rev-vdW-DF2 gives W2Sn2SeTe7 [Pm] a volume of 28.9 Å³/atom.

PBEsol gives Co2HfSi2 [No. 139] a volume of 13.0 Å³/atom.

GFN1-xTB (tight binding) predicts that Mo4S3Se5 [Pm] (+1% uniaxial strain along [100]) (remark: doubtful: it relaxed to a cell whose proportions differ from the given one's by over 8%) has a volume of 19.5 Å³/atom.

PBE+U predicts that Gd2IrGa3 [No. 194] has a volume of 19.4 Å³/atom.